Simulation summary

Ge hopping along Si²⁺-S(for O)-Si⁴⁺ at a Si(001)/SiO2 interface, model A (across 19: Si-O-Si 144°); r²SCAN (CP2K, on a learned potential's structure, mesh: 2); formation energy (reference: atom in c-Si) 3.86 eV; energy after the jump minus energy before -0.171 eV
O on Ir–Rh–Ir(111); the mean of r²SCAN and BEEF-vdW; E_ads(O) at 1/4 ML -1.67 eV; differential adsorption energy of oxygen on going from 1/4 to 1/2 monolayer -1.30 eV; ΔE_ads(O, 1/2 → 1 ML) -0.384 eV; work function shift at 1/4 ML coverage 0.19 eV; perpendicular stretch frequency ν⊥ of O adatoms at 1/4 ML 490 1/cm; energy change on swapping the surface and subsurface layers under oxygen -0.17 eV/atom
second configuration of a (10-13) grain boundary in ruthenium with two vacancies (expanded site and compressed site) in a cell enlarged by a factor of 3; PET-MAD (a learned potential); segregation energy per defect -0.282 eV; grain boundary excess energy 1.86 J/m2; excess volume per unit area 0.378 Å
interfacial Si hop via Si⁰-Si³⁺-O in Si(001)/SiO2 (model A, entry #1, 2.39 Å Si-Si bond, 118° Si-O-Si angle); PET-MAD (a learned potential); formation energy (reference: atom in c-Si) 3.55 eV; migration barrier 1.15 eV
P diffusion along Si³⁺–O–Si⁴⁺ at the Si(110)/SiO2 interface (model E, across site 1, Si–O–Si bond angle 115°); PET-MAD (a learned potential); formation energy (reference: atom in c-Si) 4.02 eV; energy after the jump minus energy before 0.318 eV
S_Si point defect in layer 1 of Si0.5Ge0.5/a-Ti0.50(Si,Ge)0.50 interface sample 10 (site 1, coordination environment: 2 Ti, 2 Ge, 1 Si); a tunnelling model on HSE06 with spin–orbit coupling; log10(contact resistivity in ohm-cm²) -9.01
a Σ13(510) grain boundary in W with F for its roomy atom; PET-MAD (a learned potential); segregation energy per defect -2.83 eV; excess volume per unit area 1.10 Å
O-covered Rh(111) prepared by dosing 1000 L of O2 at 250 K; r²SCAN (VASP); differential O adsorption energy at the final coverage -1.55 eV; average O adsorption energy -1.85 eV